Simulation summary

DFT-r2SCAN predicts that LiGa4Al12As16 in I-43m has a density ρ of 4.06 g/cc, a decomposition energy (negative if stable) of 47 meV atom⁻¹, a cohesion energy of 3.63 eV atom⁻¹ and a Fermi-level density of states of 0.14 per eV per atom. rev-vdW-DF2 predicts that BiCuSnO2S in P4/nmm (remark: with spin-orbit coupling) has a decomposition energy (negative if stable) of 65 meV atom⁻¹. DFT-r2SCAN gives Ba4Ga8Ge15(001) surface in I-42m an ionization potential (IP) of 3.59 eV. DFT-r2SCAN predicts that PbMg24Zn7O32 in Pm-3m has a net spin moment of 0.00 Bohr magnetons per atom.